First-principles data

We ran DFT (PBEsol) on the (1 0 0) face of CsAgCdTe₂ (cesium silver cadmium telluride) (I-4m2) (film thickness 9.1 Å) and found that its ionisation energy is 4.27 eV. We ran DFT (r2SCAN) on Cr₂Ta₂C₃ (chromium tantalum carbide) (C2/m) and found that its density of states N(E) averaged over approximately E_F ± 0.2 eV is 0.475 states/eV per atom.